First-principles data

formula	symmetry	system	theory	lowest optical phonon at the zone centre (negative if imaginary) [cm⁻¹]
lithium oxide	Fm-3m, No. 225	uniaxially strained by +1.5% along [001]	rigid-ion Morse (force field)	478.4